Relaxed structures from a DFT study of these cases:
- an O vacancy with 2 N in place of 2 O beside it near the interface of amorphous SiO2 on amorphous InGaZnO4
- an O vacancy near the interface of amorphous SiO2 on amorphous InGaZnO4

They can include metastable forms and reference structures, such as a clean host or a free molecule. Learned potentials proposed many of the starting structures, and made any amorphous part.

A periodic cell (Ga20In20N2O147Si35Zn20, charge -1, net moment 1 μB), relaxed in r2SCAN:
244
Lattice="11 0 0 0 11 0 0 0 26.3236" pbc="T T T"
Si 9.265 10.055 0.137
O 7.572 9.923 0.199
O 4.682 10.102 0.341
O 6.67 1.836 0.381
O 9.691 0.522 0.519
O 1.552 7.423 0.504
Zn 8.772 2.128 0.623
Zn 0.431 5.773 0.557
O 4.588 3.625 0.735
Ga 6.235 0.114 0.769
In 5.31 5.76 0.892
O 1.949 10.234 0.89
O 9.511 5.971 1.053
O 6.608 7.399 1.139
O 9.959 8.991 1.171
In 8.587 7.546 1.916
Ga 0.957 8.749 1.872
Zn 3.03 3.896 2.047
In 1.839 1.038 2.065
O 1.116 4.659 2.134
O 9.119 3.151 2.226
Zn 4.569 9.452 2.584
O 6.084 10.859 2.556
O 4.327 5.456 2.708
Ga 10.742 3.59 2.904
O 2.718 8.488 2.851
O 0.008 7.473 3.068
O 6.08 2.884 3.196
O 0.69 10.262 3.197
O 3.474 0.024 3.271
O 0.614 2.098 3.537
Zn 7.906 2.473 3.533
O 3.293 2.691 3.537
O 8.19 8.566 3.688
Ga 5.582 4.542 3.789
Zn 3.712 7.06 3.756
O 7.044 5.673 3.933
Zn 0.845 5.923 3.886
Zn 7.403 10.301 3.898
In 5.029 1.265 4.003
Ga 2.26 9.906 4.139
O 5.172 8.311 4.199
O 8.597 0.813 4.285
O 10.392 4.571 4.497
In 10.677 0.599 4.697
In 10.022 8.203 4.764
O 2.46 6.149 4.927
Zn 6.848 7.452 4.858
Ga 2.521 2.239 5.145
O 6.171 10.956 5.305
O 1.796 0.56 5.44
In 8.421 4.971 5.383
O 4.823 4.632 5.471
O 7.336 3.168 5.618
O 2.702 9.04 5.684
O 10.584 9.837 5.821
O 4.246 1.927 5.949
O 8.657 6.988 5.868
Zn 5.032 9.377 5.92
O 0.258 7.017 6.095
O 10.145 1.868 6.34
O 1.877 3.588 6.3
Zn 10.882 3.669 6.318
Ga 3.186 4.979 6.268
In 7.941 1.231 6.386
Ga 1.969 7.546 6.483
Ga 5.654 3.506 6.735
O 6.21 7.963 6.872
O 9.469 4.783 7.294
In 2.021 10.497 7.269
O 3.19 6.447 7.404
Ga 10.03 6.646 7.47
O 8.147 10.488 7.519
O 6.15 1.838 7.628
O 4.263 10.159 7.573
Ga 4.515 0.984 7.655
O 6.57 4.928 7.677
Zn 10.024 9.835 7.677
O 4.017 3.945 7.918
Ga 7.514 8.782 7.89
Zn 5.376 6.599 8.088
O 1.615 8.61 8.153
O 2.767 1.274 8.275
O 9.226 8.11 8.309
Zn 10.398 1.676 8.353
O 8.515 2.224 8.457
Ga 2.43 3.062 8.477
O 0.337 10.989 8.482
Ga 7.962 4.038 8.595
O 0.405 6.145 8.736
O 0.59 3.25 8.792
Ga 6.854 1.448 9.408
In 2.282 6.988 9.391
O 4.372 7.626 9.481
Ga 10.773 4.692 9.643
O 6.842 9.034 9.604
O 5.066 0.699 9.701
In 4.776 9.608 9.728
O 6.665 3.275 9.932
Zn 4.914 4.184 9.864
O 8.938 4.922 9.921
Zn 0.938 9.673 9.986
O 3.194 3.079 10.272
O 6.193 5.944 10.524
O 3.4 5.62 10.6
O 2.85 10.123 10.731
O 10.305 10.316 10.849
O 7.689 0.672 10.866
In 3.164 1.14 10.93
In 8.364 9.59 10.885
O 1.361 8.026 11.083
Ga 7.888 5.816 11.226
O 0.509 4.987 11.319
Ga 4.745 6.737 11.32
O 9.764 2.522 11.404
Zn 2.343 4.279 11.526
O 8.921 7.285 11.655
Ga 10.567 0.898 11.793
In 7.734 2.655 11.804
O 1.272 1.59 11.928
O 4.74 8.499 12.039
O 5.707 2.509 12.35
In 0.122 6.913 12.336
Zn 10.543 3.849 12.601
O 7.642 4.623 12.622
In 2.676 8.946 12.71
O 7.553 9.462 12.81
O 3.592 1.11 13.033
O 4.532 5.715 13.092
O 9.913 0.067 13.382
O 2.159 6.879 13.392
Si 5.091 1.536 13.529
O 2.41 4.177 13.462
Zn 8.482 7.882 13.542
Ga 5.737 9.2 13.517
Zn 7.895 0.208 13.642
O 10.223 5.509 13.642
O 5.915 0.133 13.652
O 10.375 8.398 13.67
O 1.347 10.165 13.756
In 5.938 4.221 13.877
Si 3.079 5.628 13.901
In 1.884 2.029 13.957
O 8.196 2.087 13.996
O 10.837 2.686 14.124
Si 10.806 9.893 14.121
O 6.613 7.756 14.4
O 4.058 9.234 14.498
O 5.067 2.536 14.773
Si 9.444 2.541 14.954
Si 9.728 5.449 15.178
O 8.621 6.642 15.401
O 9.06 4.019 15.515
O 6.322 5.295 15.53
O 3.369 5.658 15.495
Si 6.967 6.726 15.617
O 10.321 10.024 15.68
O 2.087 2.023 15.942
O -0.001 5.678 16.131
Si 4.031 9.702 16.066
O 9.701 1.546 16.2
O 5.356 10.6 16.286
O 2.72 10.529 16.493
O 7.868 10.769 16.494
Si 9.474 0.008 16.64
Si 3.546 5.13 17.02
O 6.62 7.398 17.044
Si 2.451 1.02 17.119
O 4.357 3.756 17.065
O 4.186 8.457 17.07
Si 6.483 0.202 17.253
O 6.288 1.804 17.385
O 2.048 4.964 17.64
Si 0.531 5.523 17.636
Si 4.939 2.546 17.935
Si 5.224 7.511 17.866
O 3.767 1.431 17.993
O 4.412 6.125 17.972
O 1.25 0.953 18.201
O 9.921 10.757 18.163
O 0.503 7.025 18.257
O 10.54 4.566 18.497
O 6.432 10.571 18.747
Si 10.903 0.718 19.028
O 10.052 2.075 19.262
O 5.693 8.109 19.305
O 5.343 3.109 19.408
O 2.536 8.144 19.574
Si 1.099 7.404 19.698
Si 10.315 3.578 19.762
Si 5.807 9.63 19.899
O 4.271 10.003 20.281
O 0.251 0.044 20.445
O 3.106 4.035 20.373
O 1.301 6.035 20.514
O 0.108 8.408 20.492
O 0.642 3.52 20.668
Si 4.682 3.88 20.654
O 9.084 4.076 20.713
Si 3.279 8.856 20.835
O 5.249 5.388 20.854
Si 1.764 4.593 21.059
Si 0.556 9.735 21.326
O 6.632 9.763 21.274
O 4.044 7.707 21.686
O 2.128 9.591 21.702
O 4.923 3.034 22.011
Si 4.989 6.444 22.06
Si 8.785 3.943 22.3
O 6.461 6.997 22.415
O 7.491 3.023 22.566
O 1.925 4.741 22.636
O 10.759 9.846 22.703
Si 6.673 10.365 22.801
O 6.003 0.836 22.851
O 8.871 8.034 22.881
Si 6.041 2.434 23.008
O 10.114 3.391 23.041
O 8.503 5.402 22.998
O 8.26 10.596 23.099
Si 7.823 6.867 23.232
O 4.335 5.642 23.308
Si 9.38 9.486 23.423
Si 2.861 5.151 23.899
O 6.01 9.4 23.895
O 5.691 2.861 24.53
O 2.248 6.555 24.495
Si 10.515 3.447 24.62
O 7.53 6.89 24.839
O 0.667 2.346 24.941
N 2.891 3.905 24.974
O 9.662 9.465 25.002
Si 2.3 2.41 25.125
O 2.836 9.116 25.105
O 10.798 4.961 25.168
O 9.079 3.159 25.368
N 3.057 1.022 25.52
Si 2.699 7.582 25.642
In 8.612 5.24 25.702
In 6.109 8.411 25.661
Si 3.091 10.447 26.036
Si 5.824 3.136 26.119
O 4.25 7.196 26.105
O 6.755 4.494 26.309

A periodic cell (Ga20In20N2O147Si35Zn20, charge +2), relaxed in r2SCAN:
244
Lattice="11 0 0 0 11 0 0 0 26.3236" pbc="T T T"
Si 2.917 10.434 0.035
O 9.699 0.496 0.14
O 6.622 4.439 0.135
Si 9.178 10.009 0.082
O 6.2 1.83 0.199
O 7.473 10.005 0.173
Zn 0.359 5.806 0.526
O 4.49 10.152 0.533
Zn 9.037 2.099 0.629
O 1.512 7.421 0.57
Ga 6.097 0.137 0.782
In 5.3 5.897 0.904
O 6.708 7.396 1.045
O 9.475 5.947 1.054
O 9.848 9.075 1.249
O 1.754 10.264 1.183
O 1.005 4.462 1.847
In 8.629 7.492 2.026
Ga 0.828 8.697 2.005
In 2.058 1.228 2.121
O 8.954 3.269 2.083
O 6.052 10.882 2.579
O 4.37 5.442 2.652
Zn 4.548 9.451 2.684
Ga 10.625 3.606 2.76
Zn 2.625 4.487 2.924
O 2.638 8.481 2.939
O 0.299 1.874 2.982
O 5.901 2.884 3.102
O 10.791 7.386 3.056
O 3.435 0.044 3.346
Zn 7.781 2.583 3.437
O 2.974 2.657 3.458
O 0.441 9.913 3.576
O 8.096 8.582 3.696
Ga 5.641 4.567 3.787
O 7.069 5.727 3.907
Zn 3.654 7.095 3.873
Zn 7.465 10.358 3.857
O 8.526 0.958 4.141
In 5.107 1.212 4.092
Ga 2.194 9.915 4.196
Zn 0.549 6.069 4.251
O 5.122 8.295 4.26
O 10.346 4.508 4.396
O 2.435 5.737 4.525
In 10.592 0.676 4.61
In 9.973 8.479 4.74
Zn 6.873 7.485 4.936
Ga 2.554 2.184 5.23
O 6.275 10.916 5.35
O 1.659 0.577 5.418
O 4.811 4.623 5.421
In 8.404 4.982 5.418
O 7.307 3.205 5.472
O 8.753 6.999 5.808
O 2.693 9.115 5.75
O 4.221 1.812 5.92
O 9.803 10.153 5.878
O 0.296 7.228 5.978
Zn 5.083 9.365 6.003
O 10.147 1.969 6.214
O 1.84 3.589 6.174
Ga 3.142 4.976 6.223
In 7.987 1.257 6.319
Zn 10.913 3.733 6.269
Ga 1.876 7.781 6.691
Ga 5.661 3.604 6.774
O 6.31 7.995 6.923
O 9.588 4.851 7.234
O 2.968 6.47 7.26
In 2.144 10.654 7.342
Ga 9.997 6.754 7.387
O 6.21 1.966 7.553
O 6.725 4.947 7.636
O 4.293 10.188 7.594
Ga 4.679 0.987 7.788
O 3.992 4.051 7.769
Zn 9.958 10.073 7.813
O 7.902 10.767 7.943
Ga 7.509 8.908 7.989
O 9.257 8.276 8.209
Zn 10.563 1.857 8.256
O 1.66 8.762 8.272
O 0.406 0.144 8.408
O 2.916 1.374 8.381
O 8.669 2.253 8.351
Zn 5.702 6.516 8.352
Ga 2.605 3.182 8.606
Ga 8.01 3.979 8.637
O 0.377 6.319 8.68
O 0.755 3.391 8.799
Ga 7.176 1.191 9.282
In 2.322 6.996 9.404
O 4.439 7.552 9.416
O 5.291 0.618 9.642
Ga 10.813 4.824 9.573
O 6.899 8.845 9.735
In 4.865 9.54 9.819
O 6.884 3.082 9.913
O 8.97 5.002 9.852
Zn 1.004 9.664 10.025
O 3.391 3.117 10.369
O 6.165 5.749 10.549
Zn 5.231 3.808 10.556
O 3.264 5.708 10.711
O 2.945 10.112 10.709
O 10.349 10.305 10.726
O 7.845 0.562 10.905
In 3.157 1.126 10.909
In 8.451 9.471 11.004
O 1.424 8.044 11.113
Ga 7.925 5.775 11.237
O 9.812 2.529 11.332
O 0.499 5.011 11.282
Ga 4.731 6.658 11.335
Zn 2.311 4.269 11.553
Ga 10.583 0.887 11.698
O 8.909 7.269 11.673
In 7.806 2.518 11.821
O 1.294 1.596 11.851
O 4.805 8.446 12.002
O 5.692 2.555 12.226
In 0.234 6.889 12.375
Zn 10.524 3.853 12.564
O 7.71 4.539 12.594
In 2.736 8.923 12.735
O 7.634 9.419 12.935
O 3.601 1.149 12.997
O 4.605 5.616 13.065
O 9.952 0.052 13.287
Si 5.119 1.542 13.434
O 2.244 6.855 13.393
O 5.936 0.135 13.484
O 2.43 4.15 13.481
Ga 5.798 9.154 13.51
O 10.282 5.505 13.646
Zn 8.561 7.818 13.608
O 10.452 8.405 13.617
Zn 7.927 0.172 13.733
O 1.402 10.207 13.708
In 1.87 1.977 13.942
Si 3.147 5.585 13.888
O 8.222 2.064 14.013
In 6.074 4.218 13.95
O 10.85 2.669 14.076
Si 10.858 9.911 14.061
O 6.611 7.663 14.39
O 4.115 9.2 14.465
O 5.207 2.502 14.699
Si 9.488 2.532 14.956
Si 9.804 5.444 15.19
O 8.69 6.646 15.387
O 9.123 4.017 15.51
O 3.479 5.68 15.464
O 6.427 5.259 15.615
Si 7.032 6.713 15.643
O 10.359 10.037 15.612
O 2.061 1.942 15.931
Si 4.089 9.656 16.044
O 0.068 5.695 16.147
O 9.748 1.537 16.198
O 5.419 10.561 16.208
O 2.773 10.468 16.471
O 7.916 10.748 16.456
Si 9.524 10.988 16.614
O 4.393 3.708 16.931
Si 3.652 5.12 16.972
Si 2.477 0.95 17.103
O 6.715 7.421 17.055
O 4.258 8.417 17.056
Si 6.519 0.165 17.209
O 6.33 1.767 17.334
O 2.168 4.994 17.616
Si 0.626 5.451 17.632
Si 4.972 2.521 17.833
O 3.808 1.404 17.936
O 4.546 6.065 17.947
Si 5.304 7.48 17.857
O 9.971 10.686 18.128
O 1.322 0.841 18.236
O 10.741 4.341 18.402
O 0.467 6.852 18.429
O 6.416 10.529 18.702
Si 10.96 0.597 19.036
O 10.131 1.957 19.317
O 5.349 3.165 19.28
O 5.716 8.064 19.319
O 2.493 8.036 19.632
Si 10.457 3.468 19.718
Si 1.07 7.282 19.845
Si 5.793 9.601 19.864
O 4.246 9.943 20.248
O 3.15 4.089 20.435
O 0.255 10.917 20.464
Si 4.735 3.885 20.56
O 9.233 4.114 20.577
O 0.086 8.299 20.624
O 0.726 3.426 20.728
O 5.335 5.368 20.844
O 1.305 5.988 20.795
Si 3.263 8.806 20.835
Si 1.803 4.512 21.181
O 6.603 9.757 21.251
Si 0.555 9.649 21.396
O 4.035 7.661 21.702
O 2.138 9.527 21.753
O 5.012 2.949 21.851
Si 5.051 6.454 22
Si 8.836 3.887 22.114
O 7.654 2.801 22.2
O 6.488 7.065 22.354
Si 6.203 2.376 22.753
O 2.037 4.519 22.815
O 8.371 5.263 22.849
O 8.946 7.882 22.843
O 10.775 9.787 22.798
Si 6.657 10.299 22.784
O 6.034 0.794 22.884
O 10.134 3.413 22.974
Si 7.84 6.759 23.136
O 8.241 10.435 23.124
O 4.44 5.644 23.314
Si 9.377 9.338 23.432
Si 3.004 5.205 23.901
O 5.902 9.388 23.882
O 6.02 3.086 24.208
Si 10.465 3.601 24.534
O 2.327 6.504 24.604
O 7.486 6.753 24.744
O 0.742 2.603 24.879
O 9.511 9.199 25.037
N 3.192 3.834 25.075
O 10.732 5.1 25.073
Si 2.24 2.449 25.349
O 2.641 9.221 25.291
O 9.092 3.21 25.356
In 6.249 8.386 25.577
Si 2.664 7.634 25.734
Si 5.823 3.187 25.773
In 8.504 5.224 25.779
O 4.282 3.916 26.037
O 4.241 7.327 26.14
N 2.791 1.177 26.203

A periodic cell (Ga20In20N2O147Si35Zn20), relaxed in r2SCAN:
244
Lattice="11 0 0 0 11 0 0 0 26.3236" pbc="T T T"
Si 2.954 10.532 0.01
Si 9.209 9.968 0.129
O 7.505 9.84 0.224
O 9.641 0.446 0.433
O 6.742 1.774 0.372
Zn 0.399 5.78 0.502
O 1.5 7.455 0.525
O 4.559 10.222 0.477
Zn 8.815 2.084 0.588
O 4.686 3.521 0.709
In 5.152 5.614 0.707
Ga 6.223 0.087 0.805
O 9.489 5.946 0.987
O 6.542 7.23 1.06
O 9.886 8.94 1.212
O 1.832 10.281 1.194
O 1.032 4.535 1.949
In 8.492 7.422 1.916
Ga 0.83 8.68 1.932
In 2.159 1.299 2.056
O 9.019 3.248 2.127
Zn 4.566 9.418 2.645
O 6.082 10.803 2.601
O 4.423 5.509 2.691
Ga 10.683 3.562 2.773
Zn 2.747 4.469 2.846
O 2.727 8.463 2.907
O 10.893 7.331 3.036
O 0.427 1.878 3.051
O 5.994 2.849 3.228
O 3.469 0.045 3.347
Zn 7.859 2.547 3.442
O 3.048 2.673 3.506
O 0.474 9.875 3.538
O 8.135 8.527 3.638
Ga 5.663 4.571 3.754
Zn 3.724 7.063 3.821
O 7.122 5.684 3.929
Zn 7.51 10.304 3.866
In 5.143 1.165 4.09
Ga 2.23 9.877 4.133
O 8.57 0.914 4.164
Zn 0.641 5.998 4.171
O 5.173 8.283 4.302
O 10.437 4.439 4.463
In 10.639 0.634 4.589
O 2.502 5.703 4.571
In 10.033 8.404 4.651
Zn 6.916 7.454 4.911
Ga 2.587 2.156 5.228
O 1.681 0.561 5.418
O 4.872 4.577 5.442
In 8.499 4.959 5.376
O 6.333 10.892 5.367
O 7.398 3.193 5.576
O 2.679 9.087 5.722
O 8.785 6.984 5.797
O 9.867 10.067 5.828
O 4.253 1.768 5.922
O 0.327 7.166 5.971
Zn 5.122 9.342 5.992
Ga 3.223 4.971 6.211
In 8.024 1.22 6.314
O 10.186 1.901 6.257
O 1.954 3.53 6.341
Zn 10.959 3.673 6.333
Ga 1.911 7.721 6.66
Ga 5.785 3.594 6.755
O 6.355 7.986 6.945
O 9.604 4.834 7.26
O 3.008 6.424 7.287
In 2.142 10.595 7.3
Ga 10.029 6.739 7.364
O 6.234 1.916 7.553
O 4.32 10.16 7.575
Ga 4.662 0.978 7.726
O 6.744 4.975 7.666
Zn 10.006 10.007 7.741
O 4.124 3.991 7.899
O 7.97 10.761 7.933
Ga 7.552 8.925 7.975
O 9.28 8.242 8.227
O 1.677 8.717 8.245
O 2.89 1.32 8.298
Zn 10.524 1.772 8.303
O 0.414 0.076 8.428
O 8.659 2.263 8.414
Zn 5.798 6.624 8.395
Ga 2.533 3.115 8.454
Ga 8.039 4.008 8.629
O 0.409 6.291 8.68
O 0.692 3.345 8.766
Ga 7.124 1.249 9.263
In 2.347 6.969 9.398
O 4.414 7.6 9.425
O 5.239 0.646 9.631
Ga 10.827 4.801 9.562
O 6.894 8.884 9.708
In 4.846 9.573 9.782
O 6.767 3.176 9.873
Zn 5.017 4.05 9.886
O 8.996 4.981 9.885
Zn 1.006 9.667 10.002
O 3.281 3.078 10.263
O 6.235 5.934 10.447
O 3.423 5.608 10.601
O 2.927 10.13 10.719
O 10.362 10.309 10.775
O 7.796 0.604 10.879
In 3.2 1.143 10.916
In 8.442 9.518 10.962
O 1.44 8.021 11.092
Ga 7.937 5.813 11.215
O 0.545 5.011 11.265
Ga 4.771 6.682 11.337
O 9.777 2.525 11.354
Zn 2.361 4.256 11.507
Ga 10.582 0.901 11.732
O 8.95 7.289 11.658
In 7.736 2.593 11.755
O 1.296 1.596 11.871
O 4.79 8.463 12.014
O 5.707 2.495 12.311
In 0.201 6.901 12.346
Zn 10.55 3.851 12.537
O 7.656 4.593 12.563
In 2.726 8.939 12.725
O 7.615 9.428 12.882
O 3.603 1.096 13.014
O 4.583 5.67 13.071
O 9.944 0.055 13.317
O 2.439 4.151 13.437
O 2.218 6.856 13.385
Si 5.109 1.511 13.497
Ga 5.781 9.166 13.515
O 5.933 0.107 13.587
O 10.261 5.5 13.618
Zn 8.539 7.839 13.586
O 10.435 8.396 13.639
Zn 7.919 0.197 13.661
O 1.384 10.187 13.727
In 1.883 1.993 13.934
In 5.998 4.173 13.878
Si 3.123 5.591 13.885
O 8.212 2.081 13.966
O 10.852 2.681 14.068
Si 10.841 9.902 14.084
O 6.602 7.69 14.38
O 4.092 9.216 14.474
O 5.119 2.492 14.755
Si 9.47 2.533 14.915
Si 9.764 5.436 15.158
O 8.644 6.63 15.361
O 9.087 4.01 15.48
O 6.373 5.238 15.532
O 3.412 5.617 15.475
Si 6.982 6.685 15.607
O 10.332 10.028 15.634
O 2.085 1.98 15.922
Si 4.059 9.677 16.05
O 0.015 5.677 16.129
O 9.732 1.541 16.16
O 5.383 10.577 16.264
O 2.741 10.493 16.467
O 7.885 10.775 16.458
Si 9.493 0.006 16.609
O 4.365 3.717 17.049
Si 3.563 5.095 17.007
O 6.643 7.357 17.032
O 4.214 8.42 17.037
Si 2.462 0.979 17.1
Si 6.503 0.179 17.244
O 6.298 1.777 17.404
O 2.061 4.944 17.621
Si 0.546 5.51 17.636
Si 5.241 7.474 17.848
Si 4.94 2.515 17.937
O 3.775 1.393 17.974
O 4.427 6.09 17.956
O 9.929 10.745 18.131
O 1.274 0.892 18.194
O 0.518 7.002 18.273
O 10.552 4.554 18.495
O 6.467 10.519 18.727
Si 10.917 0.688 19.013
O 10.094 2.06 19.233
O 5.692 8.071 19.289
O 5.311 3.092 19.413
O 2.533 8.164 19.561
Si 1.112 7.398 19.711
Si 10.311 3.561 19.753
Si 5.826 9.589 19.881
O 4.297 10 20.262
O 0.224 0.022 20.443
O 3.069 3.984 20.418
O 1.348 6.046 20.546
O 0.115 8.389 20.515
O 0.602 3.55 20.711
Si 4.652 3.857 20.664
O 9.038 4.008 20.675
Si 3.28 8.877 20.818
O 5.194 5.375 20.858
Si 1.75 4.593 21.103
Si 0.55 9.726 21.337
O 6.648 9.675 21.263
O 4.035 7.724 21.676
O 2.133 9.615 21.693
O 4.917 3.022 22.022
Si 4.971 6.457 22.044
Si 8.762 3.892 22.266
O 6.456 6.989 22.369
O 7.484 2.968 22.592
O 5.986 0.768 22.732
O 1.919 4.744 22.69
O 10.759 9.833 22.726
O 8.891 7.994 22.802
Si 6.658 10.3 22.779
O 8.48 5.361 22.939
Si 6.03 2.354 22.975
O 10.105 3.362 23.003
O 8.236 10.532 23.12
Si 7.831 6.839 23.158
O 4.318 5.703 23.33
Si 9.372 9.427 23.414
Si 2.833 5.275 23.925
O 5.954 9.392 23.905
O 5.626 2.643 24.519
O 2.217 6.715 24.454
Si 10.523 3.487 24.567
O 7.55 6.887 24.765
O 0.732 2.451 24.927
O 9.597 9.333 25.007
N 2.905 4.102 25.106
O 10.786 5.018 25.07
O 2.679 9.303 25.28
Si 2.285 2.639 25.371
O 9.136 3.151 25.361
In 8.6 5.231 25.637
In 6.139 8.319 25.619
Si 2.632 7.698 25.663
Si 5.884 3.056 26.068
O 6.744 4.461 26.092
O 4.183 7.283 26.095
N 2.803 1.269 26.217

A periodic cell (Ga20In20N2O147Si35Zn20, charge +1, net moment 1 μB), relaxed in r2SCAN:
244
Lattice="11 0 0 0 11 0 0 0 26.3236" pbc="T T T"
O 6.782 4.449 0.003
Si 2.959 10.462 0.026
Si 9.202 10.009 0.13
O 7.496 9.898 0.203
O 4.472 3.695 0.316
O 9.614 0.503 0.389
O 6.588 1.816 0.351
Zn 0.386 5.772 0.541
O 1.508 7.423 0.544
O 4.558 10.172 0.477
Zn 8.746 2.116 0.587
Ga 6.186 0.1 0.806
In 5.238 5.717 0.805
O 9.488 5.971 0.982
O 6.586 7.32 1.082
O 9.88 8.998 1.231
O 1.816 10.25 1.191
O 1.02 4.475 1.914
In 8.545 7.455 1.952
Ga 0.83 8.666 1.966
In 2.108 1.233 2.102
O 8.98 3.257 2.121
O 6.071 10.818 2.598
O 4.408 5.465 2.693
Zn 4.581 9.401 2.69
Ga 10.652 3.549 2.772
Zn 2.698 4.457 2.888
O 2.7 8.446 2.921
O 0.375 1.853 3.038
O 10.853 7.326 3.04
O 5.941 2.861 3.147
O 3.463 0.018 3.347
O 3.014 2.643 3.492
Zn 7.82 2.559 3.452
O 0.469 9.871 3.55
O 8.123 8.54 3.662
Ga 5.661 4.559 3.788
Zn 3.695 7.049 3.849
O 7.105 5.688 3.934
Zn 7.498 10.316 3.873
In 5.131 1.176 4.087
O 8.549 0.926 4.165
Zn 0.6 6.004 4.214
Ga 2.221 9.867 4.162
O 5.154 8.262 4.301
O 10.412 4.434 4.45
In 10.618 0.635 4.61
O 2.475 5.686 4.562
In 10.016 8.413 4.681
Zn 6.909 7.453 4.932
Ga 2.577 2.149 5.239
O 1.674 0.549 5.415
O 4.844 4.575 5.447
In 8.473 4.953 5.396
O 6.304 10.889 5.359
O 7.351 3.188 5.522
O 2.682 9.074 5.737
O 8.777 6.979 5.799
O 9.854 10.077 5.845
O 4.25 1.781 5.913
O 0.317 7.168 5.973
Zn 5.106 9.337 6.003
Ga 3.198 4.963 6.228
In 8.005 1.228 6.321
O 10.163 1.909 6.259
O 1.93 3.529 6.321
Zn 10.946 3.674 6.344
Ga 1.894 7.725 6.683
Ga 5.748 3.592 6.77
O 6.347 7.986 6.943
O 9.595 4.834 7.253
O 2.994 6.424 7.288
In 2.132 10.594 7.316
Ga 10.017 6.735 7.376
O 6.223 1.921 7.548
O 6.74 4.968 7.647
O 4.308 10.16 7.58
Ga 4.655 0.974 7.735
Zn 9.991 10.015 7.766
O 4.096 3.994 7.895
O 7.954 10.764 7.931
Ga 7.54 8.928 7.981
O 9.269 8.244 8.223
O 2.883 1.326 8.28
Zn 10.505 1.776 8.316
O 1.661 8.719 8.258
O 0.404 0.087 8.43
O 8.639 2.268 8.408
Zn 5.797 6.622 8.406
Ga 2.521 3.111 8.477
Ga 8.017 4.009 8.645
O 0.405 6.288 8.676
O 0.681 3.349 8.758
Ga 7.111 1.249 9.271
In 2.345 6.963 9.411
O 4.405 7.601 9.426
O 5.232 0.647 9.629
Ga 10.821 4.802 9.569
O 6.889 8.888 9.713
In 4.842 9.573 9.8
O 6.751 3.179 9.877
Zn 5.003 4.052 9.927
O 8.989 4.989 9.879
Zn 0.999 9.666 10.019
O 3.27 3.069 10.272
O 6.24 5.944 10.439
O 3.439 5.592 10.598
O 2.921 10.132 10.723
O 10.355 10.318 10.774
O 7.79 0.607 10.879
In 3.19 1.141 10.944
In 8.437 9.524 10.974
O 1.442 8.017 11.091
Ga 7.939 5.82 11.219
O 9.771 2.529 11.349
O 0.546 5.013 11.265
Ga 4.777 6.685 11.341
Zn 2.359 4.257 11.519
Ga 10.579 0.907 11.739
O 8.951 7.297 11.659
In 7.731 2.59 11.766
O 1.291 1.607 11.88
O 4.794 8.469 12.011
O 5.697 2.499 12.308
In 0.202 6.903 12.35
Zn 10.543 3.851 12.538
O 7.653 4.594 12.56
In 2.73 8.938 12.734
O 7.619 9.436 12.894
O 3.599 1.1 13.032
O 4.593 5.675 13.065
O 9.944 0.058 13.321
O 2.449 4.157 13.447
O 2.224 6.859 13.376
Si 5.11 1.516 13.5
Ga 5.785 9.168 13.52
O 5.932 0.111 13.585
O 10.258 5.501 13.614
Zn 8.545 7.846 13.591
O 10.441 8.401 13.638
Zn 7.92 0.201 13.69
O 1.388 10.194 13.72
In 1.879 2.001 13.948
In 6.006 4.179 13.889
Si 3.134 5.601 13.882
O 8.212 2.089 13.977
O 10.85 2.685 14.07
Si 10.847 9.906 14.083
O 6.607 7.687 14.377
O 4.096 9.206 14.478
O 5.131 2.495 14.758
Si 9.472 2.54 14.926
Si 9.774 5.443 15.158
O 8.656 6.638 15.365
O 9.101 4.019 15.493
O 6.385 5.245 15.542
O 3.434 5.65 15.468
Si 6.995 6.693 15.609
O 10.352 10.032 15.636
O 2.071 1.98 15.936
O 0.038 5.696 16.114
Si 4.064 9.672 16.053
O 9.735 1.544 16.168
O 5.395 10.566 16.255
O 2.751 10.495 16.47
O 7.9 10.763 16.453
Si 9.506 0.005 16.61
O 4.374 3.722 17.009
Si 3.592 5.111 16.991
O 6.659 7.377 17.031
Si 2.469 0.979 17.106
O 4.219 8.423 17.052
Si 6.515 0.175 17.229
O 6.316 1.775 17.368
O 2.094 4.967 17.613
Si 0.574 5.51 17.615
Si 5.26 7.48 17.849
Si 4.96 2.521 17.888
O 3.793 1.403 17.961
O 4.464 6.086 17.956
O 9.944 10.738 18.133
O 1.295 0.886 18.218
O 0.514 6.981 18.298
O 10.606 4.516 18.456
O 6.463 10.531 18.72
Si 10.929 0.674 19.02
O 10.101 2.045 19.25
O 5.705 8.075 19.297
O 5.345 3.12 19.354
O 2.534 8.139 19.577
Si 10.36 3.551 19.724
Si 1.107 7.382 19.73
Si 5.828 9.599 19.873
O 4.296 9.991 20.266
O 3.111 4.024 20.4
O 0.229 0.008 20.455
O 0.115 8.375 20.535
Si 4.697 3.872 20.607
O 9.118 4.077 20.646
O 1.341 6.041 20.597
O 0.653 3.517 20.69
O 5.249 5.382 20.835
Si 3.283 8.866 20.821
Si 1.776 4.577 21.086
Si 0.556 9.715 21.348
O 6.649 9.705 21.258
O 4.039 7.707 21.684
O 2.14 9.597 21.706
O 4.965 3.011 21.95
Si 5.016 6.467 22.008
Si 8.81 3.902 22.218
O 6.489 7.011 22.345
O 7.56 2.918 22.446
O 1.957 4.695 22.696
O 10.774 9.823 22.746
O 6.002 0.779 22.792
Si 6.666 10.302 22.78
Si 6.103 2.374 22.889
O 8.468 5.332 22.949
O 8.92 7.965 22.851
O 10.14 3.376 22.989
O 8.244 10.511 23.127
Si 7.841 6.821 23.164
O 4.382 5.684 23.313
Si 9.387 9.418 23.432
Si 2.905 5.274 23.86
O 5.946 9.382 23.89
O 5.774 2.838 24.408
O 2.26 6.626 24.505
Si 10.501 3.492 24.561
O 7.505 6.839 24.766
O 0.719 2.443 24.917
N 2.923 3.942 24.97
O 9.6 9.336 25.027
O 10.809 4.994 25.095
O 9.097 3.162 25.33
O 2.673 9.25 25.285
Si 2.256 2.492 25.369
In 6.16 8.356 25.618
In 8.592 5.234 25.657
Si 2.647 7.655 25.697
Si 5.865 3.129 25.982
O 4.205 7.271 26.109
N 2.821 1.2 26.223
